We ran r2SCAN on Au3Ca3Zn8 in Immm and found that its DOS at the Fermi level is 0.41 per eV per atom.

When Ca6Fe2Sn7 in C2/m is calculated with r2SCAN, the DOS at the Fermi level is 0.31 per eV per atom.

When GaMg4Pd in I422 is calculated with r2SCAN, the DOS at the Fermi level is 0.31 per eV per atom.

When Ca2Pt4Ge3Bi in P-4m2 is calculated with r2SCAN, the DOS at the Fermi level is 0.45 per eV per atom.

When Sc3Fe2Ge3 in Cmcm is calculated with r2SCAN, the DOS at the Fermi level is 0.42 per eV per atom.

We ran r2SCAN on AlGaLa in P-6m2 and found that its DOS at the Fermi level is 0.50 per eV per atom.

When BaPd4Si2Sr in P-6m2 is calculated with r2SCAN, the DOS at the Fermi level is 0.49 per eV per atom.

We ran r2SCAN on ScTi2 in Pmmn and found that its DOS at the Fermi level is 0.69 per eV per atom.

When La4Pd3Cu in Pmm2 is calculated with r2SCAN, the DOS at the Fermi level is 0.86 per eV per atom.

When Ta5W2 in R-3m is calculated with r2SCAN, the DOS at the Fermi level is 0.94 per eV per atom.

When CaCo3Rh3As4 in P-6m2 is calculated with r2SCAN, the DOS at the Fermi level is 0.41 per eV per atom.

When AuCa4Pd in C2/c is calculated with r2SCAN, the DOS at the Fermi level is 0.53 per eV per atom.